- loss of one H atom from adsorbed CH3CH2OH to the Mo(110) surface, leaving CH3CHOH* and H*, at a bromine precoverage of 5.3 atoms per nm², A = 1.12 nm²: harmonic transition-state theory on r²SCAN+rVV10//rev-vdW-DF2 (remark: the same calculation in rev-vdW-DF2 missed its lab check on clean surfaces' barriers; the barrier may be too high, as the path starts above the reactants' lowest state; the layer rearranges into a higher form than its reference, and a lower one may exist; any barrier to entering the layer is left out) log10 of the reactive sticking coefficient at 300 °C, neglecting site blocking by the layer -4.5
- reaction Ru(PhEt)(chd)* → Ru(PhEt)* + chd* on Ru(0001) precovered with 5.0 O per nm², 1.59 nm² cell, PhEt: ethylbenzene, chd: 1,3-cyclohexadiene: harmonic transition-state theory on RPBE//rev-vdW-DF2 (remark: DFT didn't follow the whole path; may be too fast, as any rise to the separated fragments isn't counted) log10 of the reactive sticking coefficient at 300 °C, neglecting site blocking by the layer -46.9